Computed values

Pca2_1 Hf0.5Zr0.5O2:La with 6.25% La on the cation sublattice and 1.56% compensating plus 1.56% uncompensated V_O on the O sublattice, 0 GPa, Hf15Zr15La2O62 quasirandom supercell, single configuration by DFT-HSE06 (remark: not checked against measurements) => calculated band gap (counting any defect levels) 1.24 eV
rutile TiO2 supercell (8 formula units) containing 1 oxygen vacancy and 1 Zn substituting for Ti, lowest in energy of the arrangements tried, relaxed to σ_ij = 0, Cm space group by DD-PBE0 on r2SCAN+rVV10 geometries (remark: not checked against measurements) => calculated band gap 3.64 eV
non-polar orthorhombic (Pbcn) HfO2 with Ce on 6.25% of the cation sites, with the dopants filling adjacent cation planes in turn, normal to the polar phase's b axis, no external stress, supercell composition Hf30Ce2O64 by HSE06 on r2SCAN+rVV10 geometries (remark: not checked against measurements) => calculated band gap (counting any defect levels) 4.26 eV
Ce-alloyed polar Pca2₁ Hf0.5Zr0.5O2 with Ce on 6.25% of cation sites, +1% biaxially strained (001) film, disorder represented by a single Hf15Zr15Ce2O64 SQS, concerted polarization flip along the tetragonal pathway by HSE06 on r2SCAN+rVV10 geometries (remark: the tetragonal structure is no minimum here, so the path may pass by others) => calculated band gap (at the transition state) 4.20 eV
HfO2 + 6.25 at.% Si (cation basis), orthorhombic Pbca, antipolar, lattice-matched to the polar phase's (001) plane under +1% biaxial strain, own minimum-energy orientation, cation disorder from a single Hf30Si2O64 SQS by DFT-r2SCAN (remark: not checked against measurements) => calculated band gap (counting any defect levels) 4.40 eV
layered hexagonal AlN co-doped with 8.33 cat% Zn and 8.33 cat% Si, held flat, epitaxially strained to the (0001) plane of the wurtzite phase at +3% biaxial strain, single Al40Zn4Si4N48 SQS by r2SCAN+rVV10 (remark: the same calculation in HSE06 missed its lab check) => calculated band gap (counting any defect levels) 3.68 eV
ZrO2 in the monoclinic P21/c phase, Sc substituting on 6.25% of cation sites and F on 3.12% of anion sites, 0 GPa, Zr30Sc2O62F2 quasirandom supercell, single configuration by r2SCAN+rVV10 (remark: not checked against measurements) => calculated band gap (counting any defect levels) 4.20 eV
layered hexagonal ZnO co-doped with 25 cat% Na and 25 cat% Ga, held flat, 0 GPa, Zn24Na12Ga12O48 quasirandom supercell, single configuration by HSE06 on r2SCAN+rVV10 geometries (remark: this method missed its lab check) => calculated band gap (counting any defect levels) 2.06 eV
Ge-alloyed polar Pca2₁ ZrO2 with Ge on 6.25% of cation sites, (111) film, biaxial strain ε = -2%, one Zr30Ge2O64 quasirandom cell, lowest-lying unconstrained +P to −P path found, 32 f.u. by HSE06 on r2SCAN+rVV10 geometries => calculated band gap (at the transition state) 5.48 eV
Ti-alloyed polar Pca2₁ ZrO2 with Ti on 6.25% of cation sites, (111) film, biaxial strain ε = +3%, one Zr30Ti2O64 quasirandom cell, lowest-lying unconstrained +P to −P path found, 32 f.u. by HSE06 on r2SCAN+rVV10 geometries (remark: the polar phase is strongly distorted) => calculated band gap (at the transition state) 4.98 eV
rutile TiO2 with 1 Ti replaced by Ga and 1 by Ta in a supercell of 16 formula units, lowest arrangement found, stress-free, space group Fmmm by HSE06 on r2SCAN+rVV10 geometries (remark: not checked against measurements) => calculated band gap 3.44 eV
Sc-doped wurtzite AlN with Sc on 33.3% of cation sites, (0001)-oriented film at -2% biaxial strain, single Al32Sc16N48 special quasirandom structure by DFT (LDA) (remark: the same calculation in HSE06 missed its lab check) => calculated band gap (counting any defect levels) 3.45 eV
anatase polymorph of TiO2 with 1 O-site vacancy and substitution of 2 Ti by Dy per 12 formula units, most stable configuration found, fully relaxed cell, P1 symmetry by HSE06 on r2SCAN+rVV10 geometries (remark: not checked against measurements; the anatase cell is partly reconstructed; 4f levels left out) => calculated band gap 4.23 eV
HfO2:Al,Nb (3.12 and 3.12 cat%, respectively) in the monoclinic P21/c phase, 0 GPa, Hf30AlNbO64 quasirandom supercell, single configuration by HSE06 on r2SCAN+rVV10 geometries (remark: not checked against measurements) => calculated band gap (counting any defect levels) 4.52 eV
wurtzite GaN co-doped with Mg (16.7% of cation sites) and Hf (16.7% of cation sites), 0 GPa, one Ga32Mg8Hf8N48 quasirandom supercell, lowest of the unconstrained ferroelectric switching paths found, 48 formula units by HSE06 on r2SCAN+rVV10 geometries => calculated band gap (at the transition state) 2.87 eV
polar orthorhombic (Pca21) HfO2 with Ce on 25% of the cation sites, stress-free, one quasi-random Hf24Ce8O64 cell by HSE06 on r2SCAN+rVV10 geometries (remark: not checked against measurements) => calculated band gap (counting any defect levels) 3.76 eV
monoclinic (P21/c) ZrO2 with Lu on 6.25% of the cation sites and compensating vacancies on 1.56% of the O sites, clamped to the polar phase's (001) plane at +2% biaxial strain, in its own lowest orientation, one quasi-random Zr30Lu2O63 cell by HSE06 on r2SCAN+rVV10 geometries (remark: not checked against measurements) => calculated band gap (counting any defect levels) 5.01 eV
layered hexagonal (held flat) AlN with Lu on 8.33% of the cation sites, clamped to the wurtzite phase's (0001) plane at +3% biaxial strain, one quasi-random Al44Lu4N48 cell by DFT-PBEsol (remark: the same calculation in HSE06 missed its lab check) => calculated band gap (counting any defect levels) 2.89 eV
wurtzite AlN with Sc on 50% of the cation sites, (0001) film at -2% biaxial strain, one quasi-random Al24Sc24N48 cell by r2SCAN+rVV10 (remark: the same calculation in HSE06 missed its lab check) => calculated band gap (counting any defect levels) 3.53 eV
perovskite SrTiO3 with 1 Zr for Ti in 4 formula units, (110) film at -2% biaxial strain, space group P1 by DFT (LDA) (remark: not checked against measurements; for one orientation of the dopants) => calculated band gap 2.28 eV
(Mg, Ta) co-doped SrTiO3 perovskite (1 Mg and 2 Ta on Ti sites per 4 f.u.), lowest in energy of the arrangements tried, relaxed to σ_ij = 0, P-1 space group by HSE06 on r2SCAN+rVV10 geometries (remark: not checked against measurements; its symmetry isn't settled) => calculated band gap 3.20 eV
wurtzite AlN co-doped with Zn (25% of cation sites) and Si (25% of cation sites), cell relaxed to zero stress, single Al24Zn12Si12N48 SQS, all units switched together via the layered hexagonal phase by HSE06 on r2SCAN+rVV10 geometries => calculated band gap (at the transition state) 2.94 eV
layered hexagonal (held flat) Al0.75Sc0.25N with La on 8.33% of the cation sites, clamped to the wurtzite phase's (0001) plane at -2% biaxial strain, one quasi-random Al32Sc12La4N48 cell by DFT (LDA) (remark: the same calculation in HSE06 missed its lab check) => calculated band gap (counting any defect levels) 1.36 eV
ZrO2 with the monoclinic P21/c structure and 6.25% cationic substitution by Si, lattice-matched to the polar phase's (111) plane under +1% biaxial strain, own minimum-energy orientation, cation disorder from a single Zr30Si2O64 SQS by HSE06 on r2SCAN+rVV10 geometries (remark: not checked against measurements; the monoclinic phase is strongly distorted) => calculated band gap (counting any defect levels) 5.71 eV